Simulation summary

ScZrP2 (space group Imma) / MACE-MPA-0 (machine-learned potential) / E_f -1.46 eV/atom
VPt2Al4 (space group R-3m) / MACE-MPA-0 (machine-learned potential) (remark: not the ground state) / E_f -0.83 eV/atom
MnNi3S2Se2 (space group Cmm2) / MS1 (remark: doubtful: it includes the strain energy of another functional's geometry) / E_f -0.32 eV/atom
Cu2Si2U (space group P4/nmm) / PBEsol / E_f -0.25 eV/atom